Ge dangling bond with two Ge back bonds and one O back bond near the Ge(001)/SiO2 interface after Cl addition, distance from interface 1 into the Ge: 0.6 Å by HISS (remark: one site in one model; shallow levels aren't counted; a lower structure may be missing) -> q for all EF within the Ge band gap 0.00 e